Q: What does rev-vdW-DF2 give for the reaction SiI3N(C(CH3)(NCH3))(CH3)* → Me-amd* + SiI3* on Ni/Si-terminated NiSi(010) (axes b < a < c) (Me-amd: N,N'-dimethylacetamidinate) (remark: not checked against measurements; a lower, chelated state may have been missed; an adsorbate has partly split)?
A: The reaction energy E_rxn, non-interacting separate adsorbates is -1.76 eV.

Task: estimate the optB88-vdW//rev-vdW-DF2 result for the reaction RhCl(CO)* → RhCl* + CO* on Si-terminated MnP-type RhSi(011) (axes b < a < c) precovered with 3.8 Cl per nm² (1.58 nm² surface supercell) (remark: this method puts whole depositions too far uphill).
Answer: reaction energy E_rxn, non-interacting separate adsorbates 0.32 eV

Q: What does r2SCAN+rVV10 give for the reaction Me* → CH2* + H* (ligand's decomposition on a metal; following CH4 → Me* + H) on Rh(111) clean surface (surface cell area 0.99 nm²) (remark: not checked against measurements; r2SCAN+rVV10's magnetism here may be an artefact; the initial surface has a lower form)?
A: The net energy change on reaction, ΔE is -0.28 eV.

Q: What does optB88-vdW//rev-vdW-DF2 give for I elimination from adsorbed cyclo[CH(SiI2)CHCHCHCH] to cyclo[CH(SiI)CHCHCHCH]* and I* on the C54-TiSi2(131) surface terminated by both Si and Ti (axes a < b < c) (remark: not checked against measurements)?
A: The reaction energy E_rxn, non-interacting separate adsorbates is -0.63 eV.

Task: estimate the ωB97M-V//r2SCAN+rVV10 result for the ligand transfer O* + CCl4 → O-CCl3* + Cl*, which hands Cl to a top Ca atom (originally bonded to 5 O) on clean CaO(100) surface (surface unit cell of 1.37 nm²) (remark: not checked against measurements).
Answer: reaction energy relative to the separated reactants -2.76 eV

Task: estimate the RPBE//rev-vdW-DF2 result for the reaction CH3C(CH3)NC(CH3)NCH(CH2)CH2* → CH3C(CH2)NC(CH3)NCH(CH2)CH2* + H* on Al-terminated NiAl(100) (remark: not checked against measurements).
Answer: reaction energy E_rxn, non-interacting separate adsorbates -0.17 eV

Q: What does optB88-vdW//rev-vdW-DF2 give for CO* decomposition to C* and O* over chlorine-covered Mo(110) (8.9 Cl adatoms per nm²) (1.12 nm² surface supercell) (remark: not checked against measurements; the surface itself rearranges; the layer rearranges into a higher form than its reference, and a lower one may exist)?
A: The reaction energy E_rxn, non-interacting separate adsorbates is -1.44 eV.

Task: estimate the RPBE//rev-vdW-DF2 result for the reaction ZrCp2Cl* + AlH3Cl* → ZrHCp2Cl* + AlH2Cl* on Al-terminated D023-ZrAl3(110) (remark: this method puts whole depositions too far uphill).
Answer: reaction energy E_rxn, non-interacting separate adsorbates -0.61 eV

Task: estimate the PBE0-D3(BJ) on r2SCAN+rVV10 geometries result for the reaction La-O + H2 → La-H + H-O of one molecule with one La-O bond in a-LaAlO3 (a single bond of length 2.4 Å selected for low TS energy, target La bound to 7 O, departing O bound to 1 Al plus 2 La at 102° and 125° from the bond) (remark: the same calculation in r2SCAN+rVV10 missed its lab check on reaction energies; a learned potential made the glass; other bonds change too; the search is unsure in glasses with a metal).
Answer: energy of the product minus that of the free molecule plus the empty glass -0.03 eV

Task: estimate the RPBE//rev-vdW-DF2 result for the reaction CH3C(CH2)O* + O* → CH3C(CH)O* + OH* on W(110) (remark: not checked against measurements).
Answer: reaction energy E_rxn, non-interacting separate adsorbates 0.74 eV

Q: What does optB88-vdW//rev-vdW-DF2 give for AlCl* + H* → Al* + HCl* on the Al-terminated Ni2Al3(10-11) surface (remark: this method puts whole depositions too far uphill)?
A: The reaction energy E_rxn, non-interacting separate adsorbates is 2.00 eV.

Task: estimate the r2SCAN+rVV10//rev-vdW-DF2 result for the reaction CH3CHI* → CH2CHI* + H* on Cu(111) (remark: not checked against measurements).
Answer: reaction energy E_rxn, non-interacting separate adsorbates 0.70 eV

Task: estimate the RPBE//r2SCAN+rVV10 result for the etch step (*Ge)2(*SiCl)GeCl → the surface without it + GeCl2(g) (GeCl2 leaving, with its neighbour's Cl; once the site has reacted with 1 Cl2) on clean, dimer-reconstructed Si0.5Ge0.5(100) with buckled dimers in a p(2×2) cell (1.22 nm² supercell) (remark: r2SCAN+rVV10 missed its lab check on desorption; for the first to leave a perfect terrace; one random arrangement of the alloy).
Answer: reaction energy E_rxn with the separated products as the final state 3.28 eV

Q: What does r2SCAN+rVV10//rev-vdW-DF2 give for HI(ads) → H(ads) + I(ads) on Ru(0001) at 6.9 nm⁻² Cl precoverage (1.02 nm² surface supercell) (remark: not checked against measurements)?
A: The reaction energy E_rxn, non-interacting separate adsorbates is -1.36 eV.

Task: estimate the r2SCAN+rVV10 result for the reaction SiH3* + H* → SiH4(g) (recombinative desorption) at two neighbouring top atoms (N-SiH3 and N-H) on otherwise H-covered InN(000-1) (H on three top atoms in four, 1.30 nm² cell) (remark: not checked against measurements).
Answer: energy change of reaction, final state = separated products 5.24 eV

Task: estimate the r2SCAN+rVV10 result for the reaction CH3* + H* → CH4(g) (recombinative desorption) at facing atoms of two dimer rows (Ge-CH3 and Ge-H) on otherwise clean Ge(001)-2×1 (2.56 nm² cell) (remark: not checked against measurements).
Answer: energy change of reaction, final state = separated products 0.52 eV, ΔE_rxn (adsorbed products, before desorption) 0.36 eV and E_des (product) 0.17 eV

Task: estimate the r2SCAN+rVV10 result for the etch step (*Sb)2(*SbCl)GaCl → the surface without it + GaCl(g) (GaCl leaving; once the site has reacted with 1 Cl2) on clean GaSb(110) surface (surface unit cell of 1.58 nm²) (remark: not checked against measurements).
Answer: reaction energy with the separated products as the final state 2.04 eV and reaction energy of the product desorption step 1.10 eV

Q: What does optB88-vdW//rev-vdW-DF2 give for H–I bond scission of HI* to H* + I* over the Si termination of Mo5Si3(110) (remark: not checked against measurements)?
A: The reaction energy E_rxn, non-interacting separate adsorbates is -2.03 eV.

Task: estimate the r2SCAN+rVV10 result for the etch step *Zr + *NH2 + HF(g) → *Zr-F + NH3(g) (HF turning NH2 into NH3; once the site has reacted with 2 HF) on clean ZrN(100) surface (surface unit cell of 1.36 nm²) (remark: not checked against measurements; other bonds change too).
Answer: reaction energy ΔE = E(separated products) − E(separated reactants), best site found -0.64 eV

Task: estimate the RPBE//rev-vdW-DF2 result for CH3N(C)CH2CH(CH3)O* → CH3N(C)CH2C(CH3)O* + H* on Ni(111) (remark: not checked against measurements).
Answer: reaction energy E_rxn, non-interacting separate adsorbates 0.53 eV

Task: estimate the r2SCAN+rVV10 result for the reaction Ga-O + NH3 → Ga-NH2 + H-O of one molecule with one Ga-O bond in a-InGaZnO4 (one reaction site chosen for a low transition state: 1.91 Å bond, attacked Ga 5-fold coordinated by O, leaving O linked to 2 Ga and 1 In, making angles of 104° and 105° with the bond) (remark: this method missed its lab check on reaction energies; a learned potential made the glass; other bonds change too; the search is unsure in glasses with a metal).
Answer: energy of the product minus that of the free molecule plus the empty glass 0.11 eV

Q: What does rev-vdW-DF2 give for the surface reaction Si3H8* + I* → SiH3SiH2SiH2* + HI* on an Mo/Si-terminated tetragonal MoSi2(110) slab (remark: not checked against measurements; an adsorbate has partly split; a bond is so stretched that an adsorbate may be little more than its pieces)?
A: The reaction energy E_rxn, non-interacting separate adsorbates is 1.04 eV.

Task: estimate the optB88-vdW//rev-vdW-DF2 result for the decomposition of adsorbed IrO(acac) to adsorbed Ir(acac) and an adsorbed O atom on Ir(100) (acac: acetylacetonate) (remark: this method puts whole depositions too far uphill).
Answer: reaction energy E_rxn, non-interacting separate adsorbates -0.25 eV

Task: estimate the RPBE//r2SCAN+rVV10 result for the ligand transfer O* + SOCl2 → O-SOCl* + Cl*, which hands Cl to a top Cu atom (originally bonded to 1 O) on clean Cu2O(111) surface (surface unit cell of 1.24 nm²) (remark: not checked against measurements; includes a rearrangement of the surface).
Answer: reaction energy relative to the separated reactants -1.46 eV

Q: What does optB88-vdW//rev-vdW-DF2 give for the reaction CN* → C* + N* on Al/Co-terminated CoAl(110) precovered with 4.4 N per nm² (0.91 nm² surface supercell) (remark: not checked against measurements; the program warned about an electronic state; the layer rearranges into a higher form than its reference, and a lower one may exist)?
A: The reaction energy E_rxn, non-interacting separate adsorbates is 1.05 eV.

Q: What does PBE0-D3(BJ) on r2SCAN+rVV10 geometries give for the reaction Nb-O + CH3OH → Nb-OCH3 + H-O of one molecule with one Nb-O bond in amorphous Nb2O5 (lowest found in a search over such bonds) (remark: the same calculation in r2SCAN+rVV10 missed its lab check on reaction energies; a learned potential made the glass; the search is unsure in glasses with a metal; the attacked bond doesn't fully break)?
A: The energy of the product minus that of the free molecule plus the empty glass is -0.56 eV.

Task: estimate the r2SCAN+rVV10 result for the reaction O-SiH3* + H2O → O-SiH2(OH)* + H2 (co-reactant's ligand exchange; following O-H* + SiH3(NiPr2) → O-SiH3* + HNiPr2; the grafted Si is bonded to two O of the surface) on hydroxylated monoclinic HfO2(-111), with 2.3 terminal OH and 2.3 bridging OH per nm² (1.31 nm² surface cell) (remark: not checked against measurements; a state may be no true minimum).
Answer: net energy change for adsorption plus surface reaction, starting from separated reactants and excluding product desorption -1.92 eV and energy cost of releasing the product molecule from the surface into the gas phase 0.19 eV

Task: estimate the r2SCAN+rVV10//rev-vdW-DF2 result for the reaction Si3H8* → SiH3SiH2* + SiH3* on Si-terminated tetragonal WSi2(112) precovered with 4.0 N(CH3)2 per nm² (1.24 nm² cell) (remark: not checked against measurements).
Answer: reaction energy E_rxn, non-interacting separate adsorbates -0.74 eV

Q: What does r2SCAN+rVV10 give for the ligand transfer F* + Al(NMe2)3 → NMe2* + AlF(NMe2)2, which hands NMe2 to the added Al atom (originally bonded to 5 F) on α-AlF3(01-12) plus one AlF3 unit (surface unit cell of 1.92 nm²) (remark: not checked against measurements; the product has a lower form)?
A: The ΔE_reaction, most strongly bound state found to noninteracting products is 3.11 eV.

Task: estimate the r2SCAN+rVV10//rev-vdW-DF2 result for the reaction AlH(CH3)2* → Al(CH3)2* + H* on Al-terminated RuAl(100) precovered with 1.9 tmm per nm² (1.07 nm² cell, tmm: trimethylenemethane) (remark: this method puts whole depositions too far uphill).
Answer: reaction energy E_rxn, non-interacting separate adsorbates 0.92 eV

Task: estimate the r2SCAN+rVV10 result for the reaction O-Ti(NMe2)3* + O → O-Ti(NMe2)2(NMeCH2)* + OH (hydrogen abstraction by a radical; following O-H* + Ti(NMe2)4 → O-Ti(NMe2)3* + HNMe2; the grafted Ti is bonded to one O of the surface) on hydroxylated anatase TiO2(001) surface with a terminal OH density of 4.7 nm⁻² (surface cell area 1.28 nm²) (remark: not checked against measurements; its electronic state is in doubt; the starting surface has a lower form).
Answer: ΔE_rxn from the separated reactants to the separated products -1.50 eV

Task: estimate the RPBE//rev-vdW-DF2 result for the reaction Hf(NH3)CpCl2* → Hf(HCl)(NH2)CpCl* on Hf/N-terminated HfN(100) (remark: this method puts whole depositions too far uphill).
Answer: reaction energy E_rxn, non-interacting separate adsorbates 1.52 eV